We ran SCAN+rVV10 on the (11-20) surface of Mg2Ag3In [P-3m1] (9.4 Å slab) and found that its computed energy band gap is 0.00 eV. We ran HISS on the (10-11) surface of Mn3Ga4 [R-3m] (10.6 Å slab) and found that its computed energy band gap is 0.00 eV. We ran HISS+SOC on the (100) surface of SrPd2Sb [Pnma] (11.6 Å slab) and found that its computed energy band gap is 0.00 eV. When the (100) surface of Cs2NiH4 [I4/mmm] (12.2 Å film) is calculated with HSE06 hybrid DFT, the computed energy band gap is 2.68 eV. We ran HSE06 hybrid DFT on the (101) surface of Y5Sc4Rh4 [I4/m] (7.8 Å slab) and found that its computed energy band gap is 0.00 eV. We ran HSE06 hybrid DFT on the (110) surface of MgZrPdAg [F-43m] (9.3 Å film) and found that its computed energy band gap is 0.00 eV. We ran HISS on the (11-20) surface of BaMoF6 [R-3m] (3.7 Å slab) and found that its computed energy band gap is 3.67 eV. When the (10-10) surface of CaPtGe [P-62m] (6.1 Å film) is calculated with DFT (PBEsol), the computed energy band gap is 0.00 eV. We ran HSE06 hybrid DFT on ZrTiNi2InSb [Fdd2] and found that its computed energy band gap is 0.57 eV. When BaLaPd2P2 [P-3m1] is calculated with HSE06 hybrid DFT, the computed energy band gap is 0.00 eV. When the (100) surface of SrCa2Zn2 [I4/mmm] (9.8 Å slab) is calculated with HSE06 hybrid DFT, the computed energy band gap is 0.00 eV. When the (100) surface of beta-MoB (6.3 Å slab) is calculated with HSE06 hybrid DFT, the computed energy band gap is 0.00 eV. As measured, bulk MoB (β, Cmcm) has a band gap of 0 eV (metallic, no gap). When the (110) surface of Ga2GeTe [I-42d] (12.6 Å film) is calculated with DFT (PBEsol), the computed energy band gap is 0.51 eV. We ran TASK on LiLaO2 [P4/nmm] and found that its computed energy band gap is 2.66 eV. We ran rSCAN on the (111) surface of fluorite-type UN2 (15.1 Å slab) and found that its computed energy band gap is 0.91 eV. We ran r2SCAN+SOC on the (100) surface of SrPdRuGe2 [I-4m2] (8.4 Å slab) and found that its computed energy band gap is 0.00 eV. When the (100) surface of ordered Mg0.2Cd0.8S [I-4m2] (8.2 Å slab) is calculated with PBEsol+D3(BJ), the computed energy band gap is 1.84 eV. When the (001) surface of IrRh2 [I41/amd] (5.7 Å film) is calculated with r2SCAN+SOC, the computed energy band gap is 0.00 eV. When the (010) surface of CaRh2B2 [Fddd] (4.6 Å slab) is calculated with DFT-LDA, the computed energy band gap is 0.00 eV. When the (11-20) surface of Ti4CuAl3 [R3m] (5.7 Å film) is calculated with HSE03, the computed energy band gap is 0.00 eV. We ran HSE06 hybrid DFT on TiNbMo [P3m1] and found that its computed energy band gap is 0.00 eV. We ran DFT (PBEsol) on LaScAs2Te2 [Pmn21] and found that its computed energy band gap is 0.16 eV. When the (100) surface of TiMo6 [Fmmm] (4.7 Å slab) is calculated with r2SCAN meta-GGA, the computed energy band gap is 0.00 eV. When the (10-10) surface of La3Pd2NiSn3 [P-62m] (13.1 Å slab) is calculated with HSE06 hybrid DFT, the computed energy band gap is 0.00 eV. We ran TM on Ir2Rh [P-3m1] and found that its computed energy band gap is 0.00 eV. We ran HSE12s on the (100) surface of MgGaAs [C2] (11.1 Å film) and found that its computed energy band gap is 0.43 eV. When the (101) surface of Mg5Ag4Cu [P4/mmm] (12.6 Å slab) is calculated with SG4, the computed energy band gap is 0.00 eV. We ran DFT (PBEsol) on the (110) surface of HfNb2CN2 [I4mm] (8.9 Å slab) and found that its computed energy band gap is 0.00 eV. When Ca6NiAs2 [P-62m] is calculated with r2SCAN+rVV10, the computed energy band gap is 0.00 eV. We ran SOGGA on the (110) surface of RhPt4 [I4/m] (4.4 Å slab) and found that its computed energy band gap is 0.00 eV. When a sheet of InSnCrF6 [P3] (1 layer) is calculated with HSE06 hybrid DFT, the computed energy band gap is 4.25 eV. We ran DFT (PBEsol) on CaPt2Ga2 [P4/nmm] and found that its computed energy band gap is 0.00 eV.